With DD-PBE0 on HSE06 geometries, we obtain for Os replacing Hf (Os_Hf) in monoclinic hafnium oxide (charge state -3, total spin 1/2, approximate point group C1) (remark: this charge is never the stable one) a net spin magnetization summed over all Hf sites of -0.04 electrons, a net spin magnetization summed over all O sites of 0.16 electrons and a net spin magnetization summed over all Os sites of 0.89 electrons.